{"formula": "zinc blende gallium(III) arsenide", "sg": "No. 216", "case": "Ta at an interstitial site, charge +1, spin 1, about C3v symmetry, nucleus: As with 4 Ga at 2.45 to 2.59 Å and 1 Ta at 2.89 Å, 2.89 Å from the atom with the most spin, mean of 3 alike", "xc": "r2SCAN on HSE06 geometries", "remark": "the isotropic part lacks core polarization; in a test radical the isotropic part was over 25% off the all-electron value", "A_iso(⁷⁵As) [MHz]": -9.09, "axial component T of the As-75 hyperfine tensor (A∥ = a_iso + 2T) [MHz]": 8.00}